First-principles data

La₂MgMnO₆ [R3̄], at 300 K by r2SCAN+U → lattice thermal conductivity along the a axis 2.6 W/mK, κ_L along b 2.6 W/mK, c-axis lattice thermal conductivity 3.2 W/mK